First-principles data

[transition-state theory on rev-vdW-DF2//r²SCAN+rVV10] amorphous HfO2 film surface with an areal OH density of 6.7/nm², reaction O-H* + HfCl4 → O-HfCl3* + HCl at a full inhibitor layer of dichlorodimethylsilane (bound by SiMe2Cl2 + H* → SiC2H6Cl* + HCl; 3.3 per nm²), lateral cell area 1.19 nm², under 10 Pa of gas (remark: not checked against measurements; one patch of a glass that a learned potential made; with estimated vibrations): common logarithm of the net per-site reaction rate in s⁻¹ at 150 °C, competition from other reactions ignored = -18.9, common logarithm of the net per-site reaction rate in s⁻¹ at 250 °C, competition from other reactions ignored = -15.5, common logarithm of the net per-site reaction rate in s⁻¹ at 350 °C, competition from other reactions ignored = -13.2
[r²SCAN+rVV10] clean TiN (100) facet, reaction [C6H13S]* + Mo(CO)6 → [C6H13S]Mo(CO)5* + CO at a full inhibitor layer of hexanethiol (bound by HexSH → C6H13S* + ½ H2; 5.6 per nm²), less one molecule per cell,, 1.78 nm² supercell (remark: not checked against measurements; other bonds change too): reaction energy to the adsorbed products, relative to the separated reactants = 1.90 eV, reaction energy from the separated reactants to the separated products = 1.56 eV
[transition-state theory on rev-vdW-DF2//r²SCAN+rVV10] bare W(110), reaction Mo(NtBu)2(NMe2)2 → Mo(NtBu)(NMe2)2* + NtBu* (Mo(NtBu)2(NMe2)2 = bis(tert-butylimido)bis(dimethylamido)molybdenum) at a full inhibitor layer of aniline (bound by aniline → C6H6N* + ½ H2; 2.7 per nm²), 1.48 nm² cell, gas at 10 Pa (remark: not checked against measurements; from a constrained structure, not a true saddle; with estimated vibrations): log10 of the forward rate constant from the adsorbed state (s⁻¹) at 250 °C = -39.2
[transition-state theory on rev-vdW-DF2//r²SCAN+rVV10] clean Cu(111) surface, reaction Ru(EtCp)2 → Ru(EtCp)* + EtCp* (Ru(EtCp)2 = bis(ethylcyclopentadienyl)ruthenium) at a full inhibitor layer of 1,2,4-triazole (bound by triazole → C2H2N3* + ½ H2; 5.4 per nm²), less one molecule per cell,, lateral cell area 1.48 nm², under 10 Pa of gas (remark: not checked against measurements; a lower path may exist; a product has no bond to the surface, and might desorb; from a constrained structure, not a true saddle; the inhibitors move aside, over an unknown barrier; the product can fall back, so it assumes a further step that takes 1 s; with estimated vibrations): common logarithm of the net per-site reaction rate in s⁻¹ at 150 °C, competition from other reactions ignored = -30.1, common logarithm of the net per-site reaction rate in s⁻¹ at 250 °C, competition from other reactions ignored = -26.8, common logarithm of the net per-site reaction rate in s⁻¹ at 350 °C, competition from other reactions ignored = -24.5
[transition-state theory on optB88-vdW//r²SCAN+rVV10] methylated amorphous SiO2 (a model of SiOCH), with 2.8 Si-CH3 and 1.4 OH per nm², bis(N,N'-diisopropylacetamidinato)cobalt adsorbed, 1.45 nm² cell, gas at 10 Pa (remark: not checked against measurements; one patch of a glass that a learned potential made; the slab may have a lower form): base-10 logarithm of the equilibrium fractional coverage of the intact adsorbate at 250 °C, without reactions = -3.1
[transition-state theory on r²SCAN+rVV10] clean Ru(0001) surface, reaction RuO4 → RuO4* (between the inhibitors) at a full inhibitor layer of ethanethiol (bound by EtSH → C2H5S* + ½ H2; 6.3 per nm²), lateral cell area 1.57 nm², under 10 Pa of gas (remark: not checked against measurements; each molecule is taken to wait as the bound ion; from a constrained structure, not a true saddle; the adsorbed precursor is ionized, so this holds only at about one per cell; the inhibitors move aside, over an unknown barrier; the top may be a constrained point on the way into the layer; with estimated vibrations): common logarithm of the net per-site reaction rate in s⁻¹ at 150 °C, competition from other reactions ignored = -0.4, common logarithm of the net per-site reaction rate in s⁻¹ at 250 °C, competition from other reactions ignored = 1.8, common logarithm of the net per-site reaction rate in s⁻¹ at 350 °C, competition from other reactions ignored = 2.8